W2O13P3 (space group P-1) was studied in r²SCAN+U, where its enthalpy of formation equals -2.31 eV atom⁻¹.

Within r²SCAN+rVV10, RbSH (rubidium hydrosulfide) (space group P21/m) is found to have a size of the H NMR quadrupolar coupling CQ of 0.158 MHz, a H NQR frequency ν_NQR (highest line) of 0.119 MHz, an electric field gradient Vzz at S of 19.7 ×10²¹ V/m², an asymmetry parameter of the electric field gradient at S of 0.00, a size of the S NMR quadrupolar coupling CQ of 33.0 MHz and a S NQR frequency ν_NQR (highest line) of 16.5 MHz.

Within r²SCAN, AlInZnO4 (space group Cmcm) is found to have a mean Bader charge on zinc atoms of 1.30 e, a mean Bader charge on indium atoms of 2.00 e, a mean Bader charge on aluminum atoms of 2.55 e and a mean Bader charge on oxygen atoms of -1.46 e.

Within r²SCAN, MnCrVSi (space group F-43m) is found to have a per-atom electron population of the occupied Si(3p) states of 3.1 and a band center ε_3p − EF of occupied Si states of -4.57 eV.

Within r²SCAN, Mn2La2Ge2C (space group C2/m) is found to have a shear modulus of elasticity of 55.5 GPa, a Young's modulus of 136 GPa, a Poisson ratio of 0.22, a density of 6.58 g/cm^3, a bulk modulus B of 80.3 GPa and an A^U of 0.70.

Within r²SCAN, InPtSr (space group P-62m) is found to have a reflectance (λ = 450 nm) of 38 %, a reflectance (λ = 550 nm) of 54 %, a reflectance (λ = 633 nm) of 57 % and a reflectance (λ = 650 nm) of 58 %.

Gd2H2BrCl3 (space group P3m1) was studied in r²SCAN+rVV10, where its in-plane electron effective mass m*ab equals 44 mₑ.

The 151Eu Mössbauer resonance in Ga4EuBaO8 (space group Imm2) was studied in r²SCAN, where its Eu isomer shift δ (vs. EuF3) equals -11.2 mm/s, its europium nuclear quadrupole coupling e²Qq equals -15.48 mm/s, its electric field gradient Vzz at Eu equals -12.3 ×10²¹ V/m² and its asymmetry parameter of the electric field gradient at Eu equals 0.56.